| Crystal | Space group | Theory | Result | observed |
|---|---|---|---|---|
| TiSiAs | P4/nmm, #129 | r2SCAN meta-GGA | density 5.32 g/cc; signed distance to the hull of all other phases (positive above) 50 meV atom⁻¹; atomisation energy per atom 4.73 eV/atom; density of states at the Fermi level 0.35 per eV per atom | - |
| indium orthoarsenate | I-4, #82 | r²SCAN+rVV10 | density 4.06 g/cc; signed distance to the hull of all other phases (positive above) 179 meV atom⁻¹; atomisation energy per atom 4.32 eV/atom | - |
| LuPd$_{3}$B | Pm-3m, #221 | r2SCAN meta-GGA | density 10.90 g/cc; signed distance to the hull of all other phases (positive above) 165 meV atom⁻¹; atomisation energy per atom 5.19 eV/atom; density of states at the Fermi level 0.43 per eV per atom | - |
| GdHS$_{2}$ | P2$_{1}$/m, #11 | r2SCAN meta-GGA | density 4.68 g/cc; signed distance to the hull of all other phases (positive above) -2 meV atom⁻¹; atomisation energy per atom 4.60 eV/atom | - |
| argentic oxide | Pm-3m, #221 | r2SCAN meta-GGA | density 7.81 g/cc; atomisation energy per atom 2.77 eV/atom; density of states at the Fermi level 0.375 per eV per atom | AgO (P21/c): density 7.5 g/cm³ (298 K) |
| Sn$_{6}$SiO$_{8}$ | F-43m, #216 | r²SCAN+rVV10 | density 5.30 g/cc; signed distance to the hull of all other phases (positive above) 68 meV atom⁻¹; atomisation energy per atom 4.94 eV/atom | - |
| Au$_{2}$GaAl$_{3}$ | R3m, #160 | r2SCAN meta-GGA | density 8.29 g/cc; signed distance to the hull of all other phases (positive above) 3 meV atom⁻¹; atomisation energy per atom 3.83 eV/atom; density of states at the Fermi level 0.29 per eV per atom | - |
| BiBrCl2 | Pnma | r²SCAN+rVV10 | density 5.36 g/cc; signed distance to the hull of all other phases (positive above) 18 meV atom⁻¹; atomisation energy per atom 2.73 eV/atom | - |
| Lu2CBr2 | R-3m | r²SCAN+D4 | density 7.78 g/cc; signed distance to the hull of all other phases (positive above) -77 meV atom⁻¹ | - |
| LiMgPtSn | F-43m | r2SCAN meta-GGA | density 8.59 g/cc; signed distance to the hull of all other phases (positive above) -38 meV atom⁻¹; atomisation energy per atom 3.77 eV/atom; density of states at the Fermi level 0.26 per eV per atom | - |
| Ra$_{2}$Pt | R-3m, #166 | r2SCAN meta-GGA | density 7.26 g/cc; signed distance to the hull of all other phases (positive above) -62 meV atom⁻¹; atomisation energy per atom 3.51 eV/atom; density of states at the Fermi level 0.41 per eV per atom | - |
| SnPO$_{3}$F$_{3}$ | P2/c, #13 | r²SCAN+rVV10 | density 3.83 g/cc; atomisation energy per atom 4.69 eV/atom | - |
| KLi$_{2}$Cu$_{3}$P$_{2}$ | R-3m, #166 | r2SCAN meta-GGA | density 3.62 g/cc; signed distance to the hull of all other phases (positive above) 36 meV atom⁻¹; atomisation energy per atom 3.25 eV/atom | - |
| Ge$_{2}$P$_{2}$S$_{6}$ | R-3, #148 | r²SCAN+rVV10 | density 2.86 g/cc; signed distance to the hull of all other phases (positive above) 149 meV atom⁻¹; atomisation energy per atom 3.53 eV/atom | - |
| Ge$_{3}$TeI$_{2}$Br$_{2}$ | Cm, #8 | r²SCAN+rVV10 | density 5.02 g/cc; atomisation energy per atom 2.88 eV/atom | - |
| K$_{2}$Mo$_{3}$As$_{3}$ | P-6m2, #187 | r²SCAN+rVV10 | density 5.04 g/cc; signed distance to the hull of all other phases (positive above) -3 meV atom⁻¹; atomisation energy per atom 4.05 eV/atom; density of states at the Fermi level 0.35 per eV per atom | - |